polar orthorhombic (Pca21) HfO₂ with Gd on 6.25% of the cation sites and compensating vacancies on 1.56% of the O sites, Hf₃₀Gd₂O₆₃ SQS (one configuration), (111) film strained biaxially by -1%, collective polarization reversal, o-t-o path / HSE06 on r²SCAN+rVV10 geometries (remark: not checked against measurements) / switching barrier 63.4 meV per formula unit
bare hexagonal La2O3(0001), O atom (in OH; bonded to H, and to 3 La of the surface; donating an H bond to O) of reacted H2O2 (split into 2 × OH (on La)), coverage 0.83 per nm² / r²SCAN+rVV10 (remark: other products may be lower) / bond length O-H 0.98 Å / shortest bond length O-La (to the surface) 2.33 Å / longest bond length O-La (to the surface) 2.64 Å / hydrogen-bond length from H to its acceptor (donated to O) 1.67 Å / height above the adsorbate-free surface's top heavy atom 0.5 Å
low quartz (silicon(IV) oxide), complex formed by substitutional Zr on the Si site and substitutional B on the Si site, charge 0, spin 1/2, about C1 symmetry, nucleus: O with 1 B at 1.49 Å and 1 Si at 1.64 Å, 2.09 Å from the atom with the most spin / PBEsol on HSE06 geometries / isotropic ¹⁷O hyperfine coupling a -19.2 MHz / axial ¹⁷O hyperfine coupling b (A∥ = a + 2b) -61.5 MHz / quadrupole coupling eQVzz/h of ¹⁷O 7.44 MHz / net spin on the atom (in its Voronoi cell) 0.380 electrons
ScAl (space group Pm-3m), Ag on Sc's site, rich limits set by the pure elements or spontaneous vacancies, ignoring other compounds / optB86b-vdW on r²SCAN geometries (remark: not checked against measurements) / solution energy (Sc-rich, Ag from bulk Ag) 0.87 eV / solution energy (Al-rich, Ag from bulk Ag) -0.08 eV